With r2SCAN, we obtain for SrLa2Ta2N6 in I4/mmm an upper limit of the phonon spectrum of 907 cm-1, a frequency of the uppermost LO branch as q → 0 of 844 cm-1, a phonon band center of 309 cm-1, a Debye temp. (from avg. phonon frequency) of 593 K, a widest gap in the phonon density of states of 51 cm-1 and a zero-point energy (ZPE) of 57.5 meV atom⁻¹.
With r2SCAN, we obtain for MgIn2HfO6 in R3 a largest electro-optic tensor element rij of 2.49 pm/V, a maximum n³r of 20.7 pm/V and a maximum electro-optic figure of merit n³r/ε (ε along the field) of 1.50 pm/V.
Calculations on mobile electrons in tetragonal CaRh2Si2 in I4/mmm, #139 with HSE06 + SOC yield a Seebeck coefficient at 600 K and a carrier concentration of 1e+18 cm⁻³ of 2 μV/K, a Seebeck coefficient at 600 K and a carrier concentration of 1e+19 cm⁻³ of 2 μV/K, a Seebeck coefficient at 600 K and a carrier concentration of 1e+20 cm⁻³ of 2 μV/K and a Seebeck coefficient at 600 K and a carrier concentration of 1e+21 cm⁻³ of 3 μV/K.
Calculations on holes in orthorhombic silicon diselenide in Ibam, #72 with HSE06 + SOC yield a Seebeck coefficient at 300 K and a carrier concentration of 1e+18 cm⁻³ of 604 μV/K, a Seebeck coefficient at 300 K and a carrier concentration of 1e+19 cm⁻³ of 407 μV/K, a Seebeck coefficient at 300 K and a carrier concentration of 1e+20 cm⁻³ of 218 μV/K and a Seebeck coefficient at 300 K and a carrier concentration of 1e+21 cm⁻³ of 69 μV/K.